Computed values

clean TiN (100) facet, reaction [C6H6N]* + Mo(MeCp)(CO)2(NO) → [C6H6N]Mo(MeCp)(CO)(NO)* + CO (Mo(MeCp)(CO)2(NO) = dicarbonyl(methylcyclopentadienyl)(nitrosyl)molybdenum) at a full inhibitor layer of aniline (bound by aniline → C6H6N* + ½ H2; 4.5 per nm²), less one molecule per cell,, 1.78 nm² supercell
functional: rev-vdW-DF2//r2SCAN+rVV10
remark: not checked against measurements
reaction energy (from the separated reactants to the adsorbed products): 1.11 eV
reaction energy (from the separated reactants to the separated products): 1.24 eV

a-SiO2 with a surface OH coverage of 4.1 per nm², reaction O-H* + Ta(NtBu)(NMe2)3 → O-Ta(NtBu)(NMe2)2* + HNMe2 (Ta(NtBu)(NMe2)3 = (tert-butylimido)tris(dimethylamido)tantalum) at a full inhibitor layer of (dimethylamino)trimethylsilane (bound by SiMe3(NMe2) + H* → SiC3H9* + C2H7N; 2.8 per nm²), less one molecule per cell,, 1.45 nm² supercell
functional: HSE06-D3(BJ)//r2SCAN+rVV10
remark: not checked against measurements; one patch of a glass that a learned potential made; the slab has a lower form
reaction energy (from the separated reactants to the adsorbed products): -1.59 eV
reaction energy (from the separated reactants to the separated products): -0.95 eV

bare Cu(111), reaction RuO4 → RuO3* + O* at a full inhibitor layer of butyltrihydroxysilane (bound by Si(nBu)(OH)3 → SiC4H11O3* + ½ H2; 5.4 per nm²), 1.48 nm² cell
functional: optB88-vdW//r2SCAN+rVV10
remark: not checked against measurements; the inhibitors move aside, over an unknown barrier; the reference layer relaxed to a lower form
reaction energy (from the separated reactants to the adsorbed products): 2.57 eV

a-HfO2 with a surface OH coverage of 6.7 per nm², reaction GeCl4 → GeCl3* + Cl*, 1.19 nm² supercell
functional: rev-vdW-DF2//r2SCAN+rVV10
remark: not checked against measurements; one patch of a glass that a learned potential made
reaction energy (from the separated reactants to the adsorbed products): -1.10 eV

clean (0001) facet of Ru, reaction [C5H14NSi]* + Hf(MeCp)2Me2 → Me* + [C5H14NSi]Hf(MeCp)2Me* (Hf(MeCp)2Me2 = dimethylbis(methylcyclopentadienyl)hafnium) at a full inhibitor layer of (dimethylamino)trimethylsilane (bound by SiMe3(NMe2) → SiC5H14N* + ½ H2; 1.9 per nm²), 1.57 nm² supercell
functional: optB88-vdW//r2SCAN+rVV10
remark: not checked against measurements
reaction energy (from the separated reactants to the adsorbed products): -0.13 eV

clean (110) facet of W, reaction C2H5S2* → C2H5S* + S* at a full inhibitor layer of 1,2-ethanedithiol (bound by ethanedithiol → C2H5S2* + ½ H2; 3.4 per nm²), 1.48 nm² supercell
functional: rev-vdW-DF2//r2SCAN+rVV10
remark: r2SCAN+rVV10 missed its lab check on layers' densities and losses; the products may lie far above their lowest places
reaction energy (to the adsorbed products): -0.72 eV

bare cubic TaN(100), distorted, reaction HfCp(OMe)3 → C8H13HfO3* + H* (by C-H scission, on the surface's metal atoms; HfCp(OMe)3 = (cyclopentadienyl)trimethoxohafnium), 1.54 nm² cell
functional: rev-vdW-DF2//r2SCAN+rVV10
remark: not checked against measurements; a structure isn't fully relaxed; its electronic state is in doubt; the ideal slab's distortion is peculiar to this cell
reaction energy (from the separated reactants to the adsorbed products): -4.13 eV

Si0.5Ge0.5(100)-(2×1) with the dangling bond of each dimer atom saturated by one H, reaction Ge-H* + RuCp2 → Ge-Ru(C5H5)* + CpH (RuCp2 = bis(cyclopentadienyl)ruthenium), 1.22 nm² supercell
functional: r2SCAN+rVV10
remark: not checked against measurements; one random arrangement of the alloy
reaction energy (from the separated reactants to the adsorbed products): 1.08 eV
reaction energy (from the separated reactants to the separated products): 1.92 eV
desorption energy of the gaseous product: 0.83 eV